{"formula": "Cs2LiRhF6", "sg": "P-3m1", "case": "+2% uniaxial strain along [11-20]", "xc": "DFT-PBEsol", "lattice constant a [angstrom]": 6.164, "length of lattice vector c [angstrom]": 5.133, "crystal density [g/cm^3]": 4.749, "mean NN distance [angstrom]": 2.207, "min. Rh–1NN distance [angstrom]": 1.980, "first-shell Rh bond distance (max.) [angstrom]": 1.981}
{"formula": "Au2In2SnSb", "sg": "R3m", "xc": "MACE-MPA-0 (machine-learned potential)", "formation enthalpy [eV/atom]": -0.16}